- a-SiO2 surface at a coverage of 4.1 F nm⁻², etch step (*O)3SiF + HCl(g) → (*O)2SiClF + *OH (HCl breaking the Si-O back bond), fourfold-coordinated Si, initially 1.56 Å from F and 1.61/1.62/1.64 Å from its O neighbors, 1.64 Å bond dissociates, 1.45 nm² simulation cell: r2SCAN+rVV10 (remark: one patch of a glass that a learned potential made; one site of one small amorphous model; the surface is metastable, as it has a lower form; so low a frequency is only rough) lower bound on the imaginary frequency of the transition state 183 cm^-1